Simulation summary

[r2SCAN+rVV10] Ge(111) with a monolayer of H (one on each outermost Ge atom), etch step (*Ge)SiCl3 + HF(g) → *GeH + SiCl3F(g) (HF breaking the last Si-Ge back bond), simulation box with 1.25 nm² in-plane area (remark: its k-points omit Γ, so the gap may be too wide): lowest unoccupied level of the slab (after the step, with any gaseous product gone, relative to vacuum) = -3.20 eV
[HSE06-D3(BJ)//r2SCAN+rVV10] non-crystalline SiO2 bearing 4.1 surface OH groups per nm², reaction O-H* + SiMe2Cl2 → O-SiMe2Cl* + HCl (first ligand exchange), simulation box cross-sectional area: 1.45 nm2 (remark: one patch of a glass that a learned potential made): lowest unoccupied level of the slab (after the step, with any gaseous product gone, relative to vacuum) = -1.37 eV